Simulation summary

HfZr2TiN4(11-20) [P-6m2] (slab thickness = 4.6 Å) was studied in hybrid DFT (HSE06), where its density of electronic states g(E) within roughly 0.2 eV on either side of the Fermi level equals 0.469 states/eV per atom.
Within hybrid DFT (HSE06), a neutral Ru-on-Fe antisite in La2RuFeSi4 [Amm2] (32-atom cell, from the pure elements) (remark: doubtful: it includes the strain energy of another functional's geometry) is found to have a formation energy E_f of -2.35 eV.
A neutral Rh vacancy (site 2 of 2) in WMoRh2 [Pmm2] (32-atom cell) was studied in AM05, where its density of electronic states g(E) within roughly 0.4 eV on either side of the Fermi level equals 0.810 states/eV per atom.
Within PET-OMat-S (machine-learned potential), Br_{S} in PdBiS [P213] (1 in every 8 substituted) is found to have a substitution energy of 0.23 eV.
ScPtAl [Pnma] was studied in SevenNet-l3i5 (machine-learned potential), where its cell volume per atom equals 17.8 Å³/atom.
Within DFT (r2SCAN), the (010) surface of KAsF6 [C2/m] (11.5 Å film) is found to have an IP of 9.95 eV.
Va_{Ge}^0 (next to 5 Ge, 2 Nb and 3 Ti) in TiNb2Ge6 [C222] (36-atom supercell, referenced to the pure elements) was studied in hybrid DFT (HSE06) (remark: doubtful: it includes the strain energy of another functional's geometry), where its formation energy E_f equals 2.13 eV.
Within DFT (r2SCAN), Mn_{Cu} in wurtzite-stannite MgCu2SiSe4 (1 in every 8 substituted) is found to have an a of 7.976 Å, a cell length b of 6.819 Å, a length of lattice vector c of 6.566 Å, an average distance from the dopant site to its 4 nearest neighbors of 2.506 Å and a change in average atomic volume of 1.608 %.
Si substituting for N (6-fold site) in Mg5ZnN4 [Pmmn] (1 in 16) was studied in TASK, where its net spin magnetic moment per cell equals 0.974 μB and its maximum local spin moment equals 0.200 μB.
Within WC, a (0001) film of NbAu4 (~12 Å thick ({111} of the parent cubic lattice), outermost Au replaced by Ni) (remark: doubtful) is found to have a net magnetization of 0.24 μ_B/atom.
HfZrAuAg(110) [P4mm] (slab thickness = 9.8 Å) was studied in r²SCAN+SOC, where its theoretical band-gap energy equals 0.00 eV.
Te substituting for P in HfTiAsP [P63mc] (1 in 8) was studied in r²SCAN+rVV10, where its density of electronic states g(E) within roughly 0.4 eV on either side of the Fermi level equals 0.370 states/eV per atom.
Within DFT (PBEsol), Va_{Nb}^0 in NbNi2Al3 [P4/mmm] (24-atom supercell, referenced to the pure elements) is found to have a formation energy E_f of 1.96 eV.
Va_{Zn}^0 in Sc4Rh2CuZn [R-3m] (32-atom supercell, referenced to the pure elements) was studied in DFT-LDA (remark: doubtful: it includes the strain energy of another functional's geometry), where its formation energy E_f equals 1.21 eV.
Within DFT (PBEsol), Va_{Cs}^0 in cesium tin fluoride [Pnma] (40-atom supercell, referenced to the pure elements) is found to have a formation energy E_f of 4.35 eV.
NaGaAs [C2/m] was studied in PET-OMAD-S (machine-learned potential), where its cell volume per atom equals 23.0 Å³/atom.
Within PET-OMat-S (machine-learned potential), NiPt7Al4 [Pm] is found to have a S-wave velocity of the polycrystalline material of 2.132 km s⁻¹ and an elastic Debye temperature θD of 292.4 K.
Within N12, the (010) surface of orthorhombic MnNiGe [Pnma] (7.3 Å film) is found to have an E_vac − EF of 4.24 eV.
Within r²SCAN+SOC, Ta12Ag2Ir13 [C2] (distant dopant pair) is found to have a density of electronic states g(E) within roughly 0.4 eV on either side of the Fermi level of 0.553 states/eV per atom.
SrYMg4Pt2 [Pm] was studied in LDA (VWN), where its density of electronic states g(E) within roughly 0.4 eV on either side of the Fermi level equals 0.559 states/eV per atom.
A sheet of ScBi2SbTe6 [Pm] (2-layer stack) was studied in HSE06+D3 (remark: doubtful), where its IP equals 5.62 eV.
Se_{Te} in Ag3SiTe4 [I-42m] (1 in every 16 substituted) was studied in PET-OMat-S (machine-learned potential), where its substitution energy equals -0.24 eV.
Li_{Pd} in LaPt4Pd [P-6m2] (1 in every 6 substituted) was studied in HSE12s, where its density of electronic states g(E) within roughly 0.4 eV on either side of the Fermi level equals 0.485 states/eV per atom.
Within DFT (PBEsol), MgBeGe2P4 [I-4] is found to have a C44 of 54.89 GPa, a ν (Hill average) of 0.269, a longitudinal acoustic velocity (polycrystalline average) of 6.475 km s⁻¹, a S-wave velocity of the polycrystalline material of 3.640 km s⁻¹ and an elastic Debye temperature θD of 447.8 K.